a single W adatom on Cu(100) with Mn in a quarter of its top layer
functional: PBEsol
remark: the same calculation in r2SCAN+rVV10 missed its lab check on metal adatoms; probably depends on the cell's size; the program warned about an electronic state; functionals disagree on its spin; the added element's arrangement is assumed; one such structure, met by chance
adsorption energy from the free atom, once it has entered or rearranged the surface: -5.740 eV